First-principles data

r2SCAN+SOC + Boltzmann transport with a constant mean free path predicts that Zr<sub>2</sub>PdSb<sub>3</sub> [P-4m2] (r2SCAN-relaxed structure) (remark: the same calculation in r2SCAN missed its lab check; so anisotropic that a polycrystal's value can lie far from the mean) has an apparent carrier density from the size of the mean Hall coefficient at 295 K of 1.65 ×10²² cm⁻³ and a Hall mobility at 295 K per nm of mean free path of 1.82 cm²/(V s). scalar-relativistic ωB97M-V gives an isolated pair of neutral Mn and Hg atoms (lowest electronic state found, relative to the separate atoms) (remark: not checked against measurements) an interaction energy (2.2 Å apart) of 1.781 eV, an interaction energy (2.4 Å apart) of 0.824 eV, an interaction energy (2.6 Å apart) of 0.358 eV and an interaction energy (2.8 Å apart) of 0.131 eV. rev-vdW-DF2 gives the N(CH<sub>3</sub>)<sub>2</sub> adlayer on the Si-terminated ZrSi<sub>2</sub>(021) surface (c < a < b) (in-plane cell area 0.92 nm²) (remark: not checked against measurements; the surface itself rearranges; a forced packing, past saturation) a mean formation energy per adsorbate (6.6 per nm², against CH4(g), NH3(g) and H2(g)) of 1.83 eV. ωB97X-D3(BJ) predicts that the gas-phase addition pathway from MoO<sub>2</sub>F<sub>2</sub> + H<sub>2</sub>O to MoO(OH)<sub>2</sub>F<sub>2</sub> has an activation entropy at 298 K and 1 bar (from separated reactants, singlet path) of -151.1 J/(mol K) and a zero-point contribution to the activation enthalpy (from separated reactants, singlet path) of -0.3 kJ/mol. harmonic transition-state theory on optB88-vdW//rev-vdW-DF2 gives the reaction AlH* → Al* + H* on Al-terminated γ-TiAl(110) (remark: the same calculation in rev-vdW-DF2 missed its lab check on barriers) a log10 of the forward rate constant in s⁻¹ (200 °C) of 2.4, a log10 of the forward rate constant in s⁻¹ (300 °C) of 4.2, a log10 of the forward rate constant in s⁻¹ (400 °C) of 5.5 and a log10 of the backward rate constant in s⁻¹ (300 °C, per site at unit coverages) of 6.1. PBE0-D3(BJ) predicts that gaseous Mo(NtBu)2(OiPr)2 has a dipole moment of 1.85 D, a HOMO energy of -6.44 eV, a theoretical HOMO-LUMO gap of 5.76 eV, a zero-point energy of 1180.2 kJ/mol, a standard entropy at 298 K of 716 J/(mol K) and a harmonic wavenumber of the strongest infrared band of 1017 cm-1. r2SCAN+rVV10 predicts that tetragonal P42/nmc Hf<sub>0.5</sub>Zr<sub>0.5</sub>O<sub>2</sub> with N occupying 3.12% of anion sites and compensating V_O on 1.56% of O sites (film constrained in plane to the (001) net of the polar phase, biaxially strained by 0%, own lowest-energy orientation, alloy modeled by one Hf<sub>16</sub>Zr<sub>16</sub>O<sub>61</sub>N<sub>2</sub> SQS) (remark: the tetragonal cell is distorted, and is tetragonal only on average) has a mean Bader charge of Hf of 2.72 e, a mean Bader charge of Zr of 2.68 e, a mean Bader charge of O of -1.36 e and a mean Bader charge of N of -1.76 e. harmonic transition-state theory on optB88-vdW//rev-vdW-DF2 gives Al(N(CH<sub>3</sub>)<sub>2</sub>)3Cl* → Al(N(CH<sub>3</sub>)<sub>2</sub>)2Cl* + N(CH<sub>3</sub>)<sub>2</sub>* on the Al/Sc-terminated Al<sub>3</sub>Sc(111) surface (remark: the same calculation in rev-vdW-DF2 missed its lab check on barriers) a log10 of the forward rate constant in s⁻¹ (200 °C) of 6.3, a log10 of the forward rate constant in s⁻¹ (300 °C) of 7.6, a log10 of the forward rate constant in s⁻¹ (400 °C) of 8.5 and a log10 of the backward rate constant in s⁻¹ (300 °C, per site at unit coverages) of 5.7. rev-vdW-DF2 gives CH<sub>2</sub>C(O)O(ads) → CH<sub>2</sub>CO(ads) + O(ads) on the Cu(111) surface (remark: not checked against measurements) a reaction energy (each species adsorbed separately) of 1.06 eV. RPBE//rev-vdW-DF2 predicts that the reaction SiCl3F* → SiCl3* + F* on Si-terminated hexagonal MoSi2(10-11) has an energy of the transition state relative to the gas-phase reactant of 1.42 eV. r2SCAN ΔSCF on r2SCAN+rVV10 geometries predicts that a Cl atom (in Cl3Hf; bonded to Hf; Cl-Hf 2.29 Å) of the adsorbed product of the step HfCl4 → HfCl3* + Cl* on adsorbate-free Ge(100) with buckled Ge-Ge dimers in a p(2×2) arrangement (areal coverage of 0.78 per square nanometer) (remark: its lab check passed, but had no case like this; the product may have lower forms; less sure, as electrons probably drifted into a level that the hole pulls down) has a core-level Cl 2p3/2 binding energy (from the vacuum level of the adsorbate-free surface, calibrated to one measured line) of 203.98 eV. RPBE on rescaled r2SCAN geometries gives a suspended 0.46 nm diameter [110]-oriented nanowire of cobalt disilicide (CoSi<sub>2</sub>) [Fm-3m] (5 atoms per unit cell, composition Co<sub>2</sub>Si<sub>3</sub>) (remark: not checked against measurements) an excess energy over the bulk crystal (0 K, surplus atoms referred to Co metal) of 1.220 eV/atom and an excess energy per nominal surface area (0 K, surplus atoms referred to Co metal) of 1.75 J/m². PBEsol gives the band of the rock of CH3 bonded to Si (mixed with the antisymmetric Si-C stretch of CH3 bonded to Si; the 3rd highest in wavenumber of 3 such; 3 modes per cell) at the reacting site after the step O-H* + SiMe3(NMe2) → O-SiMe3* + HNMe2 on (111)-oriented bixbyite In<sub>2</sub>O<sub>3</sub> with a hydroxylated surface (bridging OH: 3.4 nm⁻²) (in-plane cell area of 1.8 nm²) (remark: not checked against measurements; the product may have lower forms; rough, from few k-points) an infrared intensity (per cell, summed over both in-plane directions) of 4.8 km/mol. harmonic transition-state theory on RPBE//rev-vdW-DF2 predicts that the reaction cyclo[C(C(C)(CH3))CCC(C)CHCH]* → CH3C(C)C(CC)CHCHCC* on Ru(0001) has a log10 of the forward rate constant in s⁻¹ (200 °C) of 3.8, a log10 of the forward rate constant in s⁻¹ (300 °C) of 5.5, a log10 of the forward rate constant in s⁻¹ (400 °C) of 6.7 and a log10 of the backward rate constant in s⁻¹ (300 °C) of 6.9. harmonic transition-state theory on r2SCAN+rVV10//rev-vdW-DF2 gives CH<sub>2</sub>CCCHCHC* + O* -> CHCCCHCHC* + OH* on Ir (211) (remark: the same calculation in rev-vdW-DF2 missed its lab check on barriers) a log10 of the forward rate constant in s⁻¹ (200 °C, per site at unit coverages) of -7.8, a log10 of the forward rate constant in s⁻¹ (300 °C, per site at unit coverages) of -4.0, a log10 of the forward rate constant in s⁻¹ (400 °C, per site at unit coverages) of -1.4 and a log10 of the backward rate constant in s⁻¹ (300 °C, per site at unit coverages) of -5.3. ωB97M-V//ωB97X-D3(BJ) gives the gas-phase dissociation TaCl4(OSiMe3)⁺ (in loosely held pieces) → TaCl4⁺ + OSiMe3 (remark: not checked against measurements) a dissociation energy at 0 K of 2.80 eV. transition-state theory on r2SCAN+rVV10 predicts that the reaction [C4H9S]* + MoCp2H2 → H* + [C4H9S]MoH(C5H5)2* (MoCp2H2 = bis(cyclopentadienyl)dihydridomolybdenum) at a full inhibitor layer of butanethiol (bound by BuSH → C4H9S* + ½ H2; 5.9 per nm²), less one molecule per cell, on bare molybdenum(110) (1.54 nm² supercell, gas pressure 10 Pa) (remark: not checked against measurements; from a constrained structure, not a true saddle; the top may be a constrained point on the way into the layer; with estimated vibrations) has a Arrhenius activation energy of the reaction from the adsorbed state (250 °C) of 1.06 eV, a log10 of the prefactor of the reaction from the adsorbed state in s⁻¹ (250 °C) of 12.1, a log10 of the rate constant of the reaction from the adsorbed state in s⁻¹ (250 °C) of 1.8, a log10 of the reverse rate constant in s⁻¹ (250 °C) of 2.2 and a log10 of the forward rate per site in s⁻¹, ignoring the reverse reaction (250 °C) of -7.4. PBEsol predicts that thallium monotelluride (TlTe) [I4/mcm] (r2SCAN-relaxed structure) (remark: without dispersion, so weakly bound layers or chains may lie too far apart) has a ballistic conductance per area (across the (001) plane) of 0.218 ×10¹⁵ S/m², a ballistic conductance per area (across the (100) plane) of 0.0836 ×10¹⁵ S/m², a ballistic conductance per area (across the (110) plane) of 0.0832 ×10¹⁵ S/m², a ballistic conductance per area (across the (101) plane) of 0.203 ×10¹⁵ S/m² and a ballistic conductance per area (across the (111) plane) of 0.191 ×10¹⁵ S/m². r2SCAN+rVV10 on rescaled rev-vdW-DF2 geometries gives outward diffusion of F at the Al(111) surface (2.0 F atoms/nm², from its most stable site 2.15 to 4.3 Å deep to that up to 2.15 Å deep) (remark: not checked against measurements) an overall barrier (without zero-point energy) of 0.73 eV. HSE06 predicts that a Mn<sub>Si</sub> center in 4H-carborundum (4H polytype, charge 0, spin 3/2, on the hexagonal site of Si, about C3v symmetry, nucleus: Si with 4 C at 1.88 to 1.89 Å, 3.09 Å from the atom with the most spin, mean of 6 alike) (remark: may be spin-contaminated) has a net spin on the atom (in its Voronoi cell) of 0.009 electrons, a net s spin on the atom (in its PAW sphere) of 0.004 electrons, a net p spin on the atom (in its PAW sphere) of 0.006 electrons and a net d spin on the atom (in its PAW sphere) of -0.003 electrons. scalar-relativistic ωB97M-V predicts that an isolated pair of neutral Sr and La atoms (lowest electronic state found, head-on collision, by centre-of-mass energy) (remark: not checked against measurements) has a distance of closest approach (at 1 eV) of 2.591 Å, a distance of closest approach (at 3 eV) of 2.252 Å, a distance of closest approach (at 10 eV) of 1.922 Å, a distance of closest approach (at 30 eV) of 1.610 Å, a distance of closest approach (at 100 eV) of 1.269 Å and a distance of closest approach (at 300 eV) of 0.971 Å. r2SCAN+rVV10 predicts that the band of the antisymmetric deformation of CH3 bonded to N (mixed with the antisymmetric deformation of CH3 bonded to Si; 4 modes per cell) at the reacting site after the step O-H* + SiMe2(NMe2)2 → O-SiMe2(NMe2)* + HNMe2 on hydroxylated α-Al<sub>2</sub>O<sub>3</sub>(0001) (15.3 bridging OH/nm²) (in-plane cell area of 1.4 nm²) (remark: such values missed their lab check in r2SCAN+rVV10; the product may have lower forms) has a harmonic wavenumber (intensity-weighted mean) of 1492 cm-1 and a harmonic wavenumber with D in place of H of 1073 cm-1. DD-RSH-CAM gives a Zn<sub>Ga</sub> center in β-gallia (Wyckoff position 4i, 4-fold coordinated by O, average bond length 1.85 Å) (remark: a lower state may be missing; a further charge may be stable; this method missed its lab check) a highest stable charge of 1 e and a lowest stable charge of -1 e. HSE06 on r2SCAN+rVV10 geometries gives the (100) 180° domain wall in orthorhombic Pca21 HfO<sub>2</sub> (with the tetragonal pattern reversed and the polar layers in register) (remark: not checked against measurements) a theoretical band gap (of a single domain, on the supercell's k-mesh) of 6.1 eV, a theoretical band gap (with the walls, on the supercell's k-mesh) of 6.1 eV, a valence band edge relative to a single domain's of -0.03 eV and a conduction band edge relative to a single domain's of -0.02 eV. RPBE//rev-vdW-DF2 gives the dissociation of adsorbed SiClOCH<sub>3</sub> into adsorbed CH<sub>3</sub>O and SiCl on the Si-terminated TaSi<sub>2</sub>(10-12) surface (remark: not checked against measurements) a reaction energy (each species adsorbed separately) of -0.52 eV. r2SCAN+rVV10 gives acetone adsorbed on Si(100)-(2×1), with one OH and one H on each dimer, and every OH on the same side of the row (coverage 0.85 per nm², intact) (remark: at best metastable, as a reacted form is lower in r2SCAN+rVV10) a deformation energy of the surface of 0.24 eV, a deformation energy of the adsorbate of 0.02 eV, an interaction energy of the deformed adsorbate and surface of -0.98 eV and a nonlocal dispersion term of the adsorption energy of -0.19 eV. r2SCAN+rVV10//rev-vdW-DF2 predicts that SiClI<sub>3</sub> on MnP-type RhSi(011), Si-terminated, in the b < a < c axis setting (remark: the same calculation in rev-vdW-DF2 missed its lab check on binding energies; some starts fell apart, so it may be short-lived) has a harmonic free energy of adsorption at 10 Pa (200 °C) of 0.35 eV, a harmonic free energy of adsorption at 10 Pa (300 °C) of 0.62 eV and a harmonic free energy of adsorption at 10 Pa (400 °C) of 0.87 eV. r2SCAN+rVV10 gives antipolar Pbca Hf<sub>0.5</sub>Zr<sub>0.5</sub>O<sub>2</sub> co-doped with 3.12% Gd and 3.12% Ga on the cation sublattice and charge-compensated by 1.56% vacancies on the O sublattice (no applied stress, one SQS realization with cell contents Hf<sub>15</sub>Zr<sub>15</sub>GdGaO<sub>63</sub>) (remark: not checked against measurements) an energy relative to the polar Pca21 phase of -14.9 meV per formula unit. transition-state theory on HSE06-D3(BJ)//r2SCAN+rVV10 predicts that the reaction O-H* + Zr(NMe2)4 → O-Zr(NMe2)3* + HNMe2 (Zr(NMe2)4 = tetrakis(dimethylamido)zirconium) at a full inhibitor layer of bis(dimethylamino)dimethylsilane (bound by SiMe2(NMe2)2 + H* → SiC4H12N* + C2H7N; 2.1 per nm²), less one molecule per cell, on amorphous SiO2 with 4.1 OH per nm² (1.45 nm² cell, gas at 10 Pa) (remark: not checked against measurements; an upper limit; one patch of a glass that a learned potential made; the reference layer relaxed to a lower form; the slab has a lower form; with estimated vibrations) has a Arrhenius activation energy of desorption of the gaseous product (250 °C) of 0.46 eV, a log10 of the rate constant of desorption of the gaseous product in s⁻¹ (250 °C) of 13.0 and a log10 of the reaction probability per collision (250 °C) of 0.0. r2SCAN predicts that the Lomer dislocation in gallium(III) arsenide (GaAs) [F-43m] (Burgers vector 1/2⟨110⟩, line along ⟨110⟩, glide plane (001), core structure: 5/7 ring, dipole array with cores 20 Å apart) (remark: not checked against measurements; the crystal between the cell's cores is strongly sheared) has a shortest Ga-As bond (at the As core) of 2.36 Å, a longest Ga-As bond (at the As core) of 2.66 Å and a As-As bond length (at the As core) of 2.49 Å. LAK on r2SCAN geometries gives a Ga atom (neighbours O at 1.77, 1.87, 1.90 and 1.97 Å; nearest metal Ga at 2.65 Å; 4.18 Å from the defect) at an O vacancy (charge +1; the missing O was bonded to 2 In and 2 Ga; nearest metals Ga at 1.8 Å, In at 2.1 Å, In at 2.2 Å, Ga at 2.5 Å and Ga at 3.8 Å) in amorphous In-Ga oxide (In:Ga = 1:2) (remark: not checked against measurements; a learned potential made the glass; the isotropic part lacks core polarization; this form is never the stable one in HSE06) an isotropic ⁶⁹Ga hyperfine coupling of 46.8 MHz, a principal ⁶⁹Ga hyperfine value (smallest in size) of 44.3 MHz, a principal ⁶⁹Ga hyperfine value (middle in size) of 44.4 MHz and a principal ⁶⁹Ga hyperfine value (largest in size) of 51.7 MHz. harmonic transition-state theory on rev-vdW-DF2 gives the decomposition of adsorbed Ni(CH<sub>3</sub>C(O)CHC(CH<sub>2</sub>)O)(acac) to adsorbed Ni(acac) and CH<sub>3</sub>C(O)CHC(CH<sub>2</sub>)O fragments on NiSi(111) with Ni/Si termination (acac: acetylacetonate) (remark: this method missed its lab check on barriers; close to its periodic image, so may depend on the cell's size; the surface itself rearranges; the barrier may be too low, as DFT didn't follow the whole path) a log10 of the forward rate constant in s⁻¹ (200 °C) of 6.0, a log10 of the forward rate constant in s⁻¹ (300 °C) of 7.1 and a log10 of the forward rate constant in s⁻¹ (400 °C) of 8.0.